Calculated properties

Task: estimate the r2SCAN meta-GGA result for t-phase Hf0.5Zr0.5O2 (space group P42/nmc) with 6.25 cation% Si (Hf15Zr15Si2O64 SQS supercell, one configuration, matched to the polar phase's (111) plane at -3% biaxial strain, own lowest-energy orientation) (remark: the same calculation in r2SCAN+rVV10 missed its lab check; the monoclinic phase is strongly distorted; the tetragonal cell is distorted, and is tetragonal only on average).
Answer: E − E(monoclinic film) -32.1 meV per formula unit

Q: What does HSE06 on r2SCAN+rVV10 geometries give for antipolar orthorhombic (Pbca) HfO2 with Si on 6.25% of the cation sites (clamped to the polar phase's (111) plane at +3% biaxial strain, in its own lowest orientation, one quasi-random Hf30Si2O64 cell) (remark: not checked against measurements)?
A: The E − E(monoclinic film) is 81.6 meV per formula unit.

Task: estimate the DFT (PBEsol) result for antipolar orthorhombic (Pbca) Hf0.5Zr0.5O2 with Al on 6.25% of the cation sites and compensating vacancies on 1.56% of the O sites (clamped to the polar phase's (001) plane at +3% biaxial strain, in its own lowest orientation, one quasi-random Hf15Zr15Al2O63 cell) (remark: not checked against measurements).
Answer: E − E(monoclinic film) 104.5 meV per formula unit

Q: What does HSE06 on r2SCAN+rVV10 geometries give for antipolar orthorhombic (Pbca) ZrO2 with Si on 6.25% of the cation sites (clamped to the polar phase's (111) plane at +3% biaxial strain, in its own lowest orientation, one quasi-random Zr30Si2O64 cell) (remark: not checked against measurements)?
A: The E − E(monoclinic film) is 97.5 meV per formula unit.